monoclinic La₂AuGa₂ in C2/m; r2SCAN; La 5d projected DOS at the Fermi level (states/eV per La atom) 0.81; La 4f projected DOS at the Fermi level (states/eV per La atom) 0.098; Au 5d projected DOS at the Fermi level (states/eV per Au atom) 0.087; Ga 4s projected DOS at the Fermi level (states/eV per Ga atom) 0.017; Ga 4p projected DOS at the Fermi level (states/eV per Ga atom) 0.61
trigonal Ti₃VGe₂C₂ in P3m1; r2SCAN; Ge 4p orbital occupancy per atom 2.9; centroid of the occupied Ge 4p PDOS (EF = 0) -3.38 eV; C 2p orbital occupancy per atom 3.3; centroid of the occupied C 2p PDOS (EF = 0) -3.90 eV